- interstitial La in amorphous HfSiO₄, +1 charge state, Fermi level at the middle of the gap, averaged over supercells using the most stable site in each: r²SCAN+rVV10 on r²SCAN geometries (remark: not checked against measurements; a learned potential made the glass; charge or spin leaves the guest in some cells) dissolution energy relative to bulk La -3.48 eV, E_sol vs. isolated La atom -7.70 eV
- Ta4N5 (I4/m), Be on Ta's site: optB86b-vdW on r²SCAN geometries (remark: not checked against measurements) defect formation energy of dissolved Be, chemical potentials fixed by bulk Be and bulk Ta 1.51 eV
- interstitial Co in amorphous HfAl₂O₅, +1 charge state, Fermi level at the middle of the gap, averaged over supercells using the most stable site in each: DD-PBE0 on r²SCAN geometries (remark: not checked against measurements; a learned potential made the glass) E_sol vs. isolated Co atom -3.02 eV
- V (Im-3m), interstitial Cl, most stable site, Cl next to 6 V, Cl taken from HCl with release of H2: PBEsol on rescaled r²SCAN geometries (remark: not checked against measurements; run without spin, though r2SCAN would give the crystal moments) heat of solution without zero-point correction 1.64 eV, heat of solution with the ZPE correction calculated in r2SCAN 1.67 eV
- Ni3Si (Pm-3m), I trapped at a vacancy of Si, I next to 12 Ni, including the vacancy's formation, I taken from I2 gas, removed Si referred to the pure element: r²SCAN+rVV10 on rescaled r²SCAN geometries (remark: not checked against measurements) heat of solution without zero-point correction 4.45 eV, heat of solution with the ZPE correction calculated in r2SCAN 4.47 eV
- interstitial Sb in amorphous La₂O₃, +5 charge state, Fermi level at the middle of the gap, averaged over supercells using the most stable site in each: DFT (r2SCAN) (remark: not checked against measurements; a learned potential made the glass; charge or spin leaves the guest in some cells; an electronic state is unsure; the glass settled further in some cells) dissolution energy relative to bulk Sb 1.77 eV, E_sol vs. isolated Sb atom -0.77 eV
- MoC (P6̄m2, hexagonal), Li interstitial defect: PBEsol on r²SCAN geometries (remark: not checked against measurements) dissolution energy of Li, referenced to bulk Li 2.40 eV
- W2C (P-31m), Zn on C's site, the lowest of the inequivalent sites, rich limits set by the pure elements or spontaneous vacancies, ignoring other compounds: PBEsol on r²SCAN geometries (remark: not checked against measurements) defect formation energy of dissolved Zn, W-rich chemical potentials, bulk Zn reference 4.14 eV, defect formation energy of dissolved Zn, C-rich chemical potentials, bulk Zn reference 4.35 eV
- Ti₂AlC (P6₃/mmc, hexagonal), La replacing Ti: optB86b-vdW on r²SCAN geometries (remark: not checked against measurements) defect formation energy of dissolved La, chemical potentials fixed by bulk La and bulk Ti 2.81 eV
- IrO₂ (P4₂/mnm, tetragonal), Fe replacing Ir, chemical-potential range limited by precipitation of the pure elements or by vacancies forming spontaneously, without other compounds as competing phases: optB86b-vdW on r²SCAN geometries (remark: not checked against measurements) defect formation energy of dissolved Fe, Ir-rich chemical potentials, bulk Fe reference -1.10 eV, defect formation energy of dissolved Fe, O-rich chemical potentials, bulk Fe reference -3.94 eV
- Ta2C (P-3m1), interstitial Rh: RPBE on r²SCAN geometries (remark: not checked against measurements) dissolution energy of Rh, referenced to bulk Rh 4.93 eV
- Ta₂N (P3̄1m, trigonal), Be replacing N, most favorable crystallographically distinct site, rich conditions limited only by the pure elements or spontaneous vacancies, no other intermetallics or compounds included: optB86b-vdW on r²SCAN geometries (remark: not checked against measurements) defect formation energy of dissolved Be, Ta-rich chemical potentials, bulk Be reference 0.90 eV, defect formation energy of dissolved Be, N-rich chemical potentials, bulk Be reference 4.00 eV
- TiSi (Pnma), Li on Si's site: PBEsol on r²SCAN geometries (remark: not checked against measurements) defect formation energy of dissolved Li, chemical potentials fixed by bulk Li and bulk Si 2.31 eV
- interstitial Mo in amorphous Ta₃N₅, for q = 0, averaged over cells with only the lowest-energy site of each counted: HSE06 on r²SCAN geometries (remark: not checked against measurements; a learned potential made the glass; charge or spin leaves the guest in some cells) E_sol vs. isolated Mo atom -5.67 eV
- NbSi₂ (P6₂22, hexagonal), vanadium interstitial defect: PBEsol on r²SCAN geometries (remark: not checked against measurements) dissolution energy of V, referenced to bulk V 3.45 eV
- NbAl₃ (I4/mmm, tetragonal), Os replacing Al, most favorable crystallographically distinct site: RPBE on r²SCAN geometries (remark: not checked against measurements) defect formation energy of dissolved Os, chemical potentials fixed by bulk Os and bulk Al 1.47 eV
- RhSi (Pnma), Pd on Si's site: optB86b-vdW on r²SCAN geometries (remark: not checked against measurements) defect formation energy of dissolved Pd, chemical potentials fixed by bulk Pd and bulk Si 2.88 eV
- TiSi₂ (Cmcm, orthorhombic), C bound to the Ti vacancy, 3 Si and 2 Ti around C, counting the energy to form the vacancy, diamond as the C source, removed Ti placed in a pure Ti reservoir: r²SCAN+rVV10 on rescaled r²SCAN geometries (remark: not checked against measurements) heat of solution without zero-point correction 4.84 eV
- interstitial Ni in a-SiCN:H with 21 at.% H, -1 charge state, Fermi level at the middle of the gap, averaged over supercells using the most stable site in each: DFT (r2SCAN) (remark: not checked against measurements; the glass is a bond-switching model; the guest binds to a flaw of the glass in some cells; the glass settled further in some cells) dissolution energy relative to bulk Ni 0.63 eV, E_sol vs. isolated Ni atom -3.96 eV
- Mo₃Al (Pm3̄n, cubic), In replacing Al, chemical-potential range limited by precipitation of the pure elements or by vacancies forming spontaneously, without other compounds as competing phases: DFT (r2SCAN) (remark: not checked against measurements) defect formation energy of dissolved In, Mo-rich chemical potentials, bulk In reference 0.65 eV, defect formation energy of dissolved In, Al-rich chemical potentials, bulk In reference 1.67 eV
- AuAl₂ (Fm3̄m, cubic), Br interstitial defect, most stable site, Br next to 4 Al and 1 Au, host Au displaced off the lattice sites, Br taken from Br₂ gas: DFT (r2SCAN) (remark: not checked against measurements; the lowest interstitial has a host atom off its site, which may take a high barrier to reach; in the undisturbed crystal it would dissolve less, bind to vacancies much more strongly and perhaps move faster) heat of solution without zero-point correction 2.96 eV, solution energy E_sol including zero-point energy 2.97 eV
- interstitial La in amorphous Ta₅₀Si₂₀N₃₀, inserted into the largest voids, then relaxed, average over sites: DFT (r2SCAN) (remark: not checked against measurements; a learned potential made the glass; an estimate, as the glass settled further at some sites) dissolution energy relative to bulk La 0.88 eV
- NbB₂ (P6/mmm, hexagonal), Pt interstitial defect: DFT (r2SCAN) (remark: not checked against measurements; the ideal crystal is unstable in this method; it pushes an atom of B off its site) dissolution energy of Pt, referenced to bulk Pt 6.58 eV
- ZrN (Fm3̄m, cubic), Sb replacing Zr, chemical-potential range limited by precipitation of the pure elements or by vacancies forming spontaneously, without other compounds as competing phases: DFT (r2SCAN) (remark: not checked against measurements) defect formation energy of dissolved Sb, Zr-rich chemical potentials, bulk Sb reference 6.96 eV, defect formation energy of dissolved Sb, N-rich chemical potentials, bulk Sb reference 4.74 eV
- TaN (P6̄2m, hexagonal), Zn replacing N: DFT (r2SCAN) (remark: not checked against measurements; may not be converged with the cell's size) heat of solution of zinc (references: bulk Zn, N₂) 8.17 eV
- NiSi₂ (Fm3̄m, cubic), Co replacing Ni, chemical-potential range limited by precipitation of the pure elements or by vacancies forming spontaneously, without other compounds as competing phases: DFT (r2SCAN) (remark: not checked against measurements) defect formation energy of dissolved Co, Ni-rich chemical potentials, bulk Co reference -1.34 eV, defect formation energy of dissolved Co, Si-rich chemical potentials, bulk Co reference -1.67 eV
- Ti₂CN (I4₁/amd, tetragonal), F bound to the N vacancy, F coordination: 6 Ti, incl. E_f(V_N) vs. elemental N, F source: HF, H₂ released: PBEsol on rescaled r²SCAN geometries (remark: not checked against measurements) heat of solution without zero-point correction 2.01 eV, heat of solution with the ZPE correction calculated in r2SCAN 1.94 eV
- ZrB₂ (P6/mmm, hexagonal), Pd interstitial defect: DFT (r2SCAN) (remark: not checked against measurements; may not be converged with the cell's size; it pushes an atom of B off its site) dissolution energy of Pd, referenced to bulk Pd 7.55 eV
- WN (Pm-3m), K on W's site, rich limits set by the pure elements or spontaneous vacancies, ignoring other compounds: DFT (r2SCAN) (remark: not checked against measurements) defect formation energy of dissolved K, W-rich chemical potentials, bulk K reference 7.59 eV, defect formation energy of dissolved K, N-rich chemical potentials, bulk K reference 6.63 eV
- RuTi (Pm3̄m, cubic), Cr replacing Ti, chemical-potential range limited by precipitation of the pure elements or by vacancies forming spontaneously, without other compounds as competing phases: RPBE on r²SCAN geometries (remark: not checked against measurements) defect formation energy of dissolved Cr, Ru-rich chemical potentials, bulk Cr reference 0.43 eV, defect formation energy of dissolved Cr, Ti-rich chemical potentials, bulk Cr reference 1.92 eV
- interstitial Rh in amorphous La₂Si₂O₇, +1 charge state, Fermi level at the middle of the gap, averaged over supercells using the most stable site in each: HSE06 on r²SCAN geometries (remark: not checked against measurements; a learned potential made the glass; the glass settled further in some cells) E_sol vs. isolated Rh atom -2.88 eV
- Ti2AlN (P63/mmc), interstitial In: PBEsol on r²SCAN geometries (remark: not checked against measurements; it pushes an atom of Al off its site) dissolution energy of In, referenced to bulk In 2.58 eV